Computed values

Zr2InAl [I-4m2], Cd-for-In substitution, 11.1% Cd
functional: r²SCAN
unit-cell parameter a: 4.168 Å
cell length c: 9.688 Å
average nearest-neighbor distance at the 12-coordinate dopant site: 3.107 Å
relative change in volume per atom: -0.286 %

Ti2Ta [P6/mmm], (10-11) slab, 6.8 Å film
functional: GGA-PBEsol
remark: doubtful: a label or description may not fit the structure that was computed
work function φ: 4.63 eV

Mo6IrCu [Pm-3], Ag-for-Cu substitution, 1 in 4
functional: GGA-PBEsol
DOS within ~0.4 eV of EF: 0.974 states/eV per atom

TlIn3Cu2Cl4Br4 [Amm2]
functional: OFR2
remark: doubtful: it includes the strain energy of another functional's geometry
formation energy referenced to the I4/mmm phases of Tl2CuCl2Br2 and In2CuCl2Br2: -1.624 meV per atom

Hf2WGa2 [P4/mbm], (100) slab, 13.8 Å film
functional: v2-sregTM
calculated bandgap: 0.00 eV

TiRhCo4 [F-43m], neutral Rh vacancy, 24-atom cell, from the pure elements
functional: GGA-PBEsol
remark: doubtful
defect formation energy: 2.95 eV

Pt9NiSi5 [I-4m2], neutral Pt vacancy (site 1 of 5), 30-atom cell, from the pure elements
functional: PET-OMat-S (machine-learned potential)
defect formation energy: 1.33 eV

YZr5Ti6Ir6 [P-1], close pair
functional: HSE
DOS within ~0.4 eV of EF: 0.569 states/eV per atom

Ta2NbWSe8 [Pmm2], Bi-for-Se substitution (next to 1 Ta and 2 W), 1 in 16
functional: rVV10
DOS within ~0.4 eV of EF: 0.620 states/eV per atom

Pt2AuZn7 [P3m1], Co-for-Pt substitution (8-fold site), 1 in 6
functional: HSE
DOS within ~0.4 eV of EF: 0.288 states/eV per atom

SnSi [P21]
functional: HSE
strong-absorption edge at α = 10 × 10⁴ cm⁻¹: 1.461 eV
reflectance at 589 nm: 56.88 %
index of refraction n for 589 nm light: 6.231
imaginary part of the refractive index at 589 nm: 2.348
index of refraction n for 193 nm light: 0.873
imaginary part of the refractive index at 193 nm: 2.587

Zr2ZnSi [Amm2]
functional: rev-vdW-DF2
remark: doubtful: it includes the strain energy of another functional's geometry
ΔEf: -0.62 eV per atom